M06-SX run on tellurantimony (Sb2Te3), under +3.6% shear between [11-20] and [1-100] finished: calculated minimum vertical band gap = 0.407 eV
r²SCAN run on Mg-Co-Sn compound Mg2CoSn (P63/mmc), biaxially strained by +0.5% in the (0001) plane finished: atomic volume = 18.1 Å3/atom
r2SCAN-L run on Na3SbTe4 (Cmmm) finished: density of electronic states g(E) within roughly 0.2 eV on either side of the Fermi level = 0.337 states/eV per atom
HSE run on ordered In0.6Ga0.4N (I-4m2) finished: calculated minimum vertical band gap = 1.115 eV